HSE gives Zn2Y2Ca(101) (P4/mbm) (11.8 Å film) a workfunction of 3.0 eV. PET-MAD-S 1.6 (machine-learned potential) gives Al2GaIn2As5 (C2/m) a Debye characteristic temperature from elastic data of 303.8 K. SOGGA gives the (11-20) surface of In2Ga3AsSb4 (R3m) (4.4 Å film) (remark: doubtful: it includes the strain energy of another functional's geometry) a surface energy of 0.4 J/m2. HSE12s predicts that Rh2CoNi5Ag4 (P1) (remark: doubtful: the cells may be in different spin or electronic states, so their differences needn't come from the stated change) has a maximum local spin moment of 2.138 μB.